| formula | space group | system | method | remark | substitutional energy [eV] |
|---|---|---|---|---|---|
| Mg2InPN4 | Pmn2_1, orthorhombic | Ge incorporated on the In sublattice, 1 out of 8 | r2SCAN+D3(BJ)-ATM | doubtful: it includes the strain energy of another functional's geometry | 1.40 |
| Sn2InSbTe5 | P2_1, monoclinic | Cd incorporated on the Sb sublattice, 1 out of 4 | MACE-MPA-0 (machine-learned potential) | doubtful: it includes the strain energy of another functional's geometry | -0.22 |
| SnHg3S4 | I-42m | In substituting for Sn, 1 in 4 | PBEsol | - | -0.49 |
| Nb3Al2C | P4_132, cubic | Tl incorporated on the Al sublattice, 1 out of 8 | SOGGA | - | 1.38 |
| Au3Ag2In3 | P6_3/mcm, hexagonal | Zn incorporated on the Ag sublattice, 1 out of 8 | PET-OMat-S (machine-learned potential) | - | -0.05 |
| chalcopyrite CuBSe2 | - | Pt incorporated on the Cu sublattice, 1 out of 10 | HSE06 | - | 1.32 |
| Fr2TlRhF6 | Fm-3m, cubic | Pb incorporated on the Tl sublattice, 1 out of 4 | r2SCAN | doubtful | 0.82 |
| ZrRu3C | Pm-3m, cubic | Ti incorporated on the Zr sublattice, 1 out of 8 | PET-OMat-S (machine-learned potential) | - | 0.57 |
| In7Te10 | R32, rhombohedral | Fe incorporated on the In sublattice (site 1 of 3), 1 out of 14 | vdW-DF2 | doubtful: it includes the strain energy of another functional's geometry | 1.52 |
| LiZrPdAl | F-43m, cubic | Mg incorporated on the Li sublattice, 1 out of 8 | HSE06 | doubtful: it includes the strain energy of another functional's geometry | 1.10 |
| Mg2Cd4Se5Te | P1, triclinic | As incorporated on the Se sublattice (site 5 of 5), 1 out of 20 | PBEsol | - | 2.25 |
| TaIrSi | Pnma, orthorhombic | vanadium incorporated on the Ta sublattice, 1 out of 8 | PBEsol | - | 0.57 |